Calculated properties

Crystal; Space group; Case; Functional; Result
ordered CdS0.4Se0.4Te0.2(010) surface; Cm; 8.6 Å slab; DFT-r2SCAN; electron affinity 4.08 eV
Ta2W5; R-3m; -; DFT-r2SCAN; density of states within about 0.2 eV of the Fermi level 0.360 states/eV per atom
BaMg2Ag4; I4/mmm; neutral barium monovacancy, 28-atom cell, μ_i = μ_i(pure element); MACE-MPA-0 (machine-learned potential); formation energy 2.45 eV
ordered Ti0.5Zr0.5Se1.75Te0.25; Pm; -; DFT-r2SCAN; density of states within about 0.4 eV of the Fermi level 0.243 states/eV per atom